Calculated properties

Q: What does DFT (PBEsol) give for HfNb5Pd2 (No. 71) (ε_biax = -2% in the (100) plane)?
A: The min. optical phonon freq. at Γ (imag. as negative) is 77.80 cm⁻¹.

Task: estimate the HSEsol result for Sc2GaN3 (No. 71).
Answer: calculated E_gap 1.9 eV

Q: What does DFT (PBEsol) give for Pd2Mg3 (No. 164)?
A: The volume per atom is 18 A^3/atom.

Task: estimate the PET-OMat-S (machine-learned potential) result for VAg (No. 129).
Answer: ΔHf 0.2 eV per atom

Task: estimate the DFT (LDA) result for MgWSe4 (No. 13).
Answer: ΔHf -0.4 eV per atom

Q: What does DFT (PBEsol) give for CaBi2O4 (No. 12)?
A: The volume per atom is 17 A^3/atom.

Q: What does hybrid DFT (HSE06) give for In2Al3GaAs4P2 (No. 8)?
A: The ΔHf is -0.5 eV per atom.

Task: estimate the hybrid DFT (HSE06) result for Li5Cu (No. 123) (constrained to the Ag5Cu lattice) (remark: without LO-TO splitting).
Answer: highest optical phonon frequency at Γ 364 cm⁻¹

Task: estimate the PBEsol on HSE06 bands + spin-orbit coupling result for Sc2InGaN4 (No. 65).
Answer: directionally averaged electron mobility at room temperature 1401 cm² V⁻¹ s⁻¹, electron mobility (strain-plane average, 300 K) 1318 cm² V⁻¹ s⁻¹ and electron drift mobility at room temperature, perpendicular to the strain plane 1567 cm² V⁻¹ s⁻¹

Task: estimate the DFT (PBEsol) result for Ta2Al (No. 69).
Answer: λe-ph 0.514 and conduction-electron mean free path at room temperature 5.789 nm

Q: What does r²SCAN+D3(BJ) give for ZnAl2S4 (No. 166)?
A: The ΔHf is -1.2 eV per atom.

Task: estimate the MS-PBEl result for CdZn3Se4 (No. 115).
Answer: volume per atom 25 A^3/atom

Task: estimate the HISS result for V5Ni (No. 10) (+1.5% equibiaxial strain in (001), other strain components zero).
Answer: calculated E_gap 0.0 eV

Q: What does SG4 give for Cs2K2GaI5 (No. 5)?
A: The calculated E_gap is 3.2 eV.

Task: estimate the DFT (PBEsol) result for MgGePAs (No. 24).
Answer: volume per atom 23 A^3/atom

Q: What does DFT (PBEsol) give for InB3AsSb3 (P3m1) (remark: without LO-TO splitting)?
A: The highest optical phonon frequency at Γ is 640 cm⁻¹.